[PBE+D3(BJ)] Hf₄SSe₆Te (P3m1), uniaxial strain ∥ [11̄00]: +3%: average transverse strain = -0.523 %